Simulation summary

r2SCAN+U run on LaNpBr6 [P-6] finished: formation energy per atom = -2.14 eV per atom
DFT (r2SCAN) run on Li2Ag4InGa [P4/mmm] finished: formation energy per atom = -0.21 eV per atom
r2SCAN+rVV10 run on CaZn2(BO3)2 [P-3] finished: formation energy per atom = -2.38 eV per atom
r2SCAN+rVV10 run on BaAgTeCl [P4/nmm] finished: formation energy per atom = -1.71 eV per atom
DFT (r2SCAN) run on Y2AgAu4Al3 [P-4m2] finished: formation energy per atom = -0.64 eV per atom
DFT (r2SCAN) run on CaMnFeC2 [I-4m2] finished: formation energy per atom = -0.01 eV per atom
r2SCAN+U+rVV10 run on Cs3Cr2SnCl9 [C2] finished: formation energy per atom = -1.74 eV per atom
DFT (r2SCAN) run on Ba4RhO6 [I4/mmm] finished: formation energy per atom = -2.37 eV per atom
DFT (r2SCAN) run on Ti4Nb2C3As3 [C2/c] finished: formation energy per atom = -0.95 eV per atom
r2SCAN+rVV10 run on Ra2NBr [R-3m] finished: formation energy per atom = -1.30 eV per atom
DFT (r2SCAN) run on NaCa3IrO6 [R-3c] finished: formation energy per atom = -2.35 eV per atom
DFT (r2SCAN) run on K2Zn(SO4)2 [P21/c] finished: formation energy per atom = -1.84 eV per atom
r2SCAN+rVV10 run on Ag2Pb3Br8 [C2/m] finished: formation energy per atom = -0.82 eV per atom
DFT (r2SCAN) run on Sc3IrGa2AlGe2 [Amm2] finished: formation energy per atom = -0.89 eV per atom
r2SCAN+rVV10 run on Cu3GeTe4 [Pmn21] finished: formation energy per atom = -0.11 eV per atom
DFT (r2SCAN) run on La6Co13Tl [I4/mcm] finished: formation energy per atom = -0.08 eV per atom
r2SCAN+rVV10 run on SnGe3Se4 [Pmn2_1] finished: formation energy per atom = -0.17 eV per atom
DFT (r2SCAN) run on Y2Fe3CoSi4 [P-4m2] finished: formation energy per atom = -0.60 eV per atom
DFT (r2SCAN) run on Mo5N6 [P6_3/mcm] finished: formation energy per atom = -0.59 eV per atom
DFT (r2SCAN) run on Hf4CuC2S [P-6m2] finished: formation energy per atom = -0.97 eV per atom
DFT (r2SCAN) run on TiMnSb [Pnma] finished: formation energy per atom = -0.39 eV per atom
DFT (r2SCAN) run on Rb4TlAc3O8 [R-3m] finished: formation energy per atom = -2.29 eV per atom
DFT (r2SCAN) run on Ta6NiRu [Pm-3] finished: formation energy per atom = -0.19 eV per atom
DFT (r2SCAN) run on Sc3Mo2Ge4 [Pnma] finished: formation energy per atom = -0.65 eV per atom
DFT (r2SCAN) run on HfTiC [C2/m] finished: formation energy per atom = -0.69 eV per atom
DFT (r2SCAN) run on YZr2Rh [Immm] finished: formation energy per atom = -0.39 eV per atom
DFT (r2SCAN) run on MgMnRhPt [F-43m] finished: formation energy per atom = -0.66 eV per atom
DFT (r2SCAN) run on TiNb4Mo5 [P4/mmm] finished: formation energy per atom = -0.10 eV per atom
r2SCAN+rVV10 run on C11H14N4O7 [P-1] finished: formation energy per atom = -0.21 eV per atom
DFT (r2SCAN) run on CaHf(AsO4)2 [C2/m] finished: formation energy per atom = -2.37 eV per atom
DFT (r2SCAN) run on CuZnF4 [C2/c] finished: formation energy per atom = -2.18 eV per atom
r2SCAN+U run on K4NpO2(SO4)2Cl [P2/c] finished: formation energy per atom = -2.32 eV per atom